DFT results

Hf1 O8 Si2 Zr1 (space group Pm), neutral O self-interstitial, 24-atom cell, from the pure elements | PBE | formation energy: 1.54 eV
normal spinel magnesium aluminium oxide, neutral O vacancy defect, 28-atom cell, from the pure elements | PBE | formation energy: 6.61 eV
ZrSiO4 (space group F-43m), neutral O vacancy, 24-atom cell, from the pure elements | PBEsol | formation energy: 5.90 eV
GeS2 (space group P42/nmc), neutral O interstitial, 24-atom cell, S-rich | revPBE+D3(BJ) (remark: doubtful: it includes the strain energy of another functional's geometry) | formation energy: -0.20 eV
C15 ZrV$_2$, neutral Zr vacancy defect, 24-atom cell, Zr-rich | RPBE (remark: doubtful: it includes the strain energy of another functional's geometry) | formation energy: 3.27 eV
C1 Hf1 N1 Nb1 (space group R3m), neutral C vacancy defect, 28-atom cell, from the pure elements | LDA | formation energy: 1.57 eV
Al4 Ba1 (space group I4/mmm), neutral Ba vacancy defect, 45-atom cell, Al-rich | rSCAN (remark: doubtful: it includes the strain energy of another functional's geometry) | formation energy: 1.68 eV
rocksalt scandium(III) nitride (space group Fm$\bar{3}$m), neutral Sc vacancy defect, 32-atom cell, N-rich | PET-MAD-S 1.6 (machine-learned potential) | formation energy: 4.32 eV
Y2AlInN4 (space group R3m), neutral Y interstitial, 32-atom cell, from the pure elements | PBEsol (remark: doubtful) | formation energy: 2.97 eV
Cd10 S1 Se9 (space group P1), neutral Se vacancy defect (site 6 of 9), 40-atom cell, from the pure elements | r²SCAN (remark: doubtful: it includes the strain energy of another functional's geometry) | formation energy: 2.81 eV
Ba2Li2CS (space group P-6m2), neutral C vacancy, 24-atom cell, from the pure elements | PBEsol | formation energy: -0.25 eV
Cu3Au-type Ni$_3$Pt, neutral C interstitial, 32-atom cell, Pt-rich | PBE | formation energy: 0.63 eV